crystal; system; functional; remark; result
amorphous GeO2; reaction Ge-O + CH3OH → Ge-OCH3 + H-O of one molecule with one Ge-O bond, at one 1.77 Å bond picked for a low transition state, with the attacked Ge bonded to 4 O, and the leaving O to 2 Ge at an angle of 124° to the bond; r2SCAN on r2SCAN+rVV10 geometries; "barely checked against measurements; a learned potential made the glass; other bonds change too; probably about 0.2 eV too low, to judge by coupled cluster on molecules; includes the molecule's move from another atom, where it may react more easily"; activation barrier ΔE‡ referenced to the molecule's most stable precursor state at the bond 0.80 eV
otherwise H-covered Si(001)-2×1, with its top layer of Ge; "reaction GeH2C4H9* → GeH3* + CH2C(CH3)2(g) (β-hydride elimination; the group's β H atom goes to the Ge atom that bore the alkyl) at the two atoms of one dimer (Ge-GeH2C4H9 and Ge-H), cell area 2.36 nm²"; RPBE//r2SCAN+rVV10; not checked against measurements; "reaction barrier 3.29 eV; reverse barrier from the adsorbed products 2.49 eV"
β-Si3N4(0001) terminated with 6.0 NH2 and 6.0 NH groups per nm²; "reaction N-SiH(NMe2)2* + N → N-SiH(NMe2)(NMeCH2)* + NH (hydrogen abstraction by a radical; following N-H* + SiH(NMe2)3 → N-SiH(NMe2)2* + HNMe2; the grafted Si is bonded to one NH of the surface), cell area 1.50 nm²"; r2SCAN+rVV10; not checked against measurements; "barrier height ΔE‡ referenced to the adsorbed reactant state 0.48 eV; TS energy relative to isolated reactants 0.29 eV; reverse barrier from the adsorbed products 0.29 eV; overall kinetic barrier (largest E_later − E_earlier over all pairs of states, counting desorption) 0.58 eV"
hydrogen-terminated germanium (111) with one Ge-H bond per top-layer atom; etch step (*Ge)SiHCl2 + HF(g) → *GeH + SiHCl2F(g) (HF breaking the last Si-Ge back bond), cell area 1.25 nm²; RPBE//r2SCAN+rVV10; r2SCAN+rVV10 missed its lab check on barriers; "ΔE‡ relative to the adsorbed reactants 1.54 eV; TS energy relative to isolated reactants 1.52 eV; reverse barrier from the adsorbed products 2.58 eV"